At the MACE-MPA-0 (machine-learned potential) level, InAl3Sb3As (space group R3m) shows a compression modulus of 51 GPa. According to SevenNet-0+D3(BJ) (machine-learned potential), a neutral Te vacancy (site 1 of 2) in InTe (space group P-6m2) (32-atom cell, Te-rich) has a defect formation energy of 1.65 eV.